DFT results

Crystal & Space group & System & Method & Result \\
\hline
ZrWS$_4$ & P2/m, No. 10 & P = 0.5 GPa & r2SCAN+rVV10 & mean density of states in a window of roughly ±0.2 eV centred on E$_F$ 0.522 states/eV per atom \\
GaScO$_3$ & R$\bar{3}$, No. 148 & +1.5% strain along the [11$\bar{2}$0] axis, no transverse cell relaxation & DFT-LDA & calculated band gap 4.10 eV \\
ordered Si$_{0.5}$Ge$_{0.5}$ & Ama2, No. 40 & sheared by +3% between the [001] and [010] axes & rSCAN & calculated E$_g$^dir 0.538 eV \\
Li$_5$PO & F$\bar{4}$3m, No. 216 & - & DFT (PBEsol) & V/N 14.3 Å³ per atom \\